TPSS predicts that Zn4AsPN6 (space group Cm) (+2% biaxial strain in the (010) plane) has a theoretical smallest direct gap of 2.142 eV.
HSE06+D3(BJ) gives SbS2 (space group C2/m, #12) (biaxial ε_∥ = -1%, (001) plane) a theoretical smallest direct gap of 1.002 eV, an energy relative to the unstrained cell of 1.516 meV/atom and a mean in-plane stress, positive in tension of -1.144 GPa.
revTPSS predicts that LiZrRhSn (space group F-43m, #216) (biaxial ε_∥ = -2.25%, (001) plane) has a theoretical smallest direct gap of 1.642 eV.
HSE06 gives ordered Ge0.75Si0.25 (space group Pmma, #51) (biaxial ε_∥ = -3%, (010) plane) (remark: doubtful) a theoretical smallest direct gap of 0.568 eV.